- BaYIn2 in P4/mmm, (110) surface, 5.5 Å slab: HSE06 (remark: doubtful: it includes the strain energy of another functional's geometry) surface formation energy 0.68 J m-2
- Cr2GaN in R3m, (11-20) surface, 8.5 Å slab: PET-OMat-S (machine-learned potential) surface formation energy 1.72 J m-2
- LiNbOsSn in F-43m, (110) surface, 13.4 Å slab: rev-vdW-DF2 (remark: doubtful: it includes the strain energy of another functional's geometry) surface formation energy 2.03 J m-2
- CaZn4Al2 in I4/mmm, (101) surface, 12.3 Å slab: optB86b-vdW (remark: doubtful: it includes the strain energy of another functional's geometry) surface formation energy 0.94 J m-2
- ordered W0.5Mo0.5 in P4/nmm, (100) surface, 4.4 Å slab: r2SCAN surface formation energy 3.12 J m-2
- CrB-type TaB, (100) surface, 9.8 Å slab: PBEsol surface formation energy 4.48 J m-2
- V2Sn in I4/mmm, (101) surface, 9.1 Å slab: LDA (remark: doubtful: it includes the strain energy of another functional's geometry) surface formation energy 2.55 J m-2
- SrSeO4 in I4_1/a, (001) surface, 12.1 Å slab: optB86b-vdW (remark: doubtful: it includes the strain energy of another functional's geometry) surface formation energy 0.59 J m-2